Task: estimate the MACE-MPA-0 (machine-learned potential) result for hexagonal HgMg₂S₃ (P6₃mc, No. 186).
Answer: energy of formation -1.0 eV/atom

Task: estimate the MS2 result for trigonal Mo₂SSe₃ (P3m1, No. 156) (remark: doubtful: it includes the strain energy of another functional's geometry).
Answer: energy of formation -0.7 eV/atom

Q: What does AM05 give for hexagonal Ta₃RuC₂ (P6₃/mmc, No. 194)?
A: The energy of formation is -0.5 eV/atom.

Q: What does DFT (PBE) give for monoclinic HfZrSn₂S₈ (C2/m, No. 12)?
A: The energy of formation is -0.9 eV/atom.